PBEsol gives Pt3Ni3Sn2 (P-4m2) (on the lattice of Pt3Ni3Pb2) (remark: doubtful) a density of states within about 0.2 eV of the Fermi level of 0.417 states/eV per atom.
r2SCAN+D3(BJ) gives HgZn (No. 187) a density of states within about 0.2 eV of the Fermi level of 0.297 states/eV per atom.
PBEsol predicts that rock salt hafnium(III) nitride has a density of states within about 0.2 eV of the Fermi level of 0.302 states/eV per atom and a mean Fermi velocity of 10.91 10⁵ m/s.
PBE gives NiAs-type scandium monotelluride (No. 194) (+3% biaxial strain in the (0001) plane) a density of states within about 0.2 eV of the Fermi level of 0.814 states/eV per atom, an energy relative to the unstrained cell of 7.802 meV/atom and a mean in-plane stress, positive in tension of 1.679 GPa.
PBE predicts that KLaWO₄ (No. 107) has a density of states within about 0.2 eV of the Fermi level of 0.409 states/eV per atom.
PBE gives RuCo₃ (No. 221) a density of states within about 0.2 eV of the Fermi level of 1.583 states/eV per atom, a mean Fermi velocity of 2.713 10⁵ m/s, a spin polarisation near the Fermi level of -6.02 %, a shear modulus (Hill average) of 119.7 GPa, a Young's modulus (Hill average) of 301.9 GPa and an elastic constant C11 of 307.7 GPa.
PBE gives Ti4MoN5 (R-3m) (-3% uniaxial strain along [0001]) a density of states within about 0.2 eV of the Fermi level of 0.434 states/eV per atom.
r²SCAN gives TiTa₃NbC₅ (No. 160) (-2% uniaxial strain along [0001]) a density of states within about 0.2 eV of the Fermi level of 0.268 states/eV per atom.
PBEsol predicts that HfNb₂WN₂ (No. 99) has a density of states within about 0.2 eV of the Fermi level of 0.742 states/eV per atom, a Drude plasma energy (mean over directions) of 4.611 eV, a Drude plasma energy (in the basal plane) of 5.340 eV, a Drude plasma energy (along c) of 2.602 eV, a resistivity times mean free path, ρλ (mean over directions) of 9.594 10⁻¹⁶ Ω m² and a resistivity times mean free path, ρλ (in the basal plane) of 7.270 10⁻¹⁶ Ω m².
PBEsol gives L10 NiFe a density of states within about 0.2 eV of the Fermi level of 0.627 states/eV per atom, a mean Fermi velocity of 4.597 10⁵ m/s, a spin polarisation near the Fermi level of -33.98 %, a shear modulus (Hill average) of 102.2 GPa, a Young's modulus (Hill average) of 262.8 GPa and an elastic constant C11 of 380.4 GPa.
PBE predicts that Mg4CuS5 (I4/mmm) has a density of states within about 0.2 eV of the Fermi level of 0.323 states/eV per atom.
PBEsol gives MnCd₂Al (No. 225) a density of states within about 0.2 eV of the Fermi level of 0.596 states/eV per atom, a mean Fermi velocity of 4.560 10⁵ m/s, a spin polarisation near the Fermi level of -47.59 % and a largest spin moment on one atom of 3.368 μB.